## Zr3Ir (#63), 193Ir Mössbauer resonance
r²SCAN results
Ir isomer shift relative to Ir metal: 2.61 mm/s

## TlAcS2 (#166)
r2SCAN+rVV10 results
elastic stiffness constant C11: 80.8 GPa
elastic stiffness constant C12: 28.7 GPa
elastic stiffness constant C13: 31.3 GPa
elastic stiffness constant C33: 52.2 GPa
elastic stiffness constant C44: 23.9 GPa
elastic stiffness constant C14: 9.8 GPa